Compound  Space group  Case  Method  Remark  Energy relative to the β-tin structure [meV/atom]
bct Sn  I4/mmm  initialized in the I4/mmm phase  WC  doubtful: it includes the strain energy of another functional's geometry  23.02
diamond cubic Si  -  -  DFT (LDA)  -  -203.2